We ran HSE06 on Pb₅S₄Se (100) in No. 139 (thickness t = 8.3 Å) and found that its calculated band gap is 1.64 eV. We ran HSEsol on the (10-11) surface of A-type Lu2O3 in P-3m1 (8.1 Å film) and found that its calculated band gap is 4.82 eV. In experiments on bulk Lu2O3 (Ia-3), the band gap is 5.5 eV. When strontium zirconium titanium oxide (Sr₂ZrTiO₆) in No. 87 is calculated with AM05, the calculated band gap is 2.55 eV. We ran PBEsol on the (11-20) surface of SrZn2AsSb in P3m1 (4.3 Å film) and found that its calculated band gap is 1.41 eV. When TiVP₄O₁₄ in No. 1 is calculated with HSE03, the calculated band gap is 2.60 eV. We ran PBE on intermetallic MoNi in No. 123 and found that its calculated band gap is 0.00 eV. We ran r2SCAN on the (010) surface of InGaSb2 in Cm (11.4 Å film) and found that its calculated band gap is 0.00 eV. Experimentally, bulk Ga0.5In0.5Sb (alloy, F-43m) has a band gap of 0.43 eV. When Cd₂ZnSTe₂ (010) in No. 8 (thickness t = 6.6 Å) is calculated with PBE0@PBE, the calculated band gap is 3.13 eV.